Computed values

crystal	system	method	remark	N-H bond length, charge state 0 [Å]	harmonic N-H bond-stretching frequency, q = 0 [cm⁻¹]	fundamental N-H stretch frequency (anharmonic), charge state 0 [cm⁻¹]	harmonic ν(N-D) at q = 0 [cm⁻¹]	anharmonic fundamental N–²H stretch wavenumber, charge state 0 [cm⁻¹]
an O vacancy with added NH near the interface of Al2O3 on As-terminated In0.5Ga0.5As(001)	1.0 Å into the amorphous Al2O3 from interface 1, the upper As-terminated (001) face of In0.5Ga0.5As against Al2O3	r²SCAN	one site in one model; this method missed its lab check	1.014	3489	3317	2549	2458